DFT results

zinc-blende CdTe in F-43m, no. 216 (-2.4% strain applied along the [110] axis) was studied in PET-OMat-S+D3(BJ) (machine-learned potential), where its E_strain equals 1.923 meV per atom and its uniaxial stress (+ tensile, − compressive) equals -0.800 GPa.
AgCo4Rh in P-6, no. 174 (+1.5% isotropic strain within the (10-10) plane) was studied in MACE-MPA-0 (machine-learned potential), where its cell volume per atom equals 13.1 Å³/atom.
Within AM05, Ta in Im-3m is found to have a density of states N(E) averaged over approximately EF ± 0.2 eV of 1.295 states/eV per atom and an average Fermi velocity of 6.158 10⁵ m/s.
Within PBE, Ga4SbAs2P in P-42m, no. 111 (+2% isotropic strain within the (001) plane) is found to have a theoretical Eg of 0.00 eV.